Computed values

compound, theory, remark, reaction threshold energy from thermochemistry at 0 K [eV]
gas-phase dissociative ionization e⁻ + Al(iPr)Cl2 → Al(iPr)Cl⁺ + Cl + 2 e⁻, CCSD(T)//ωB97X-D3(BJ), not checked against measurements, 11.86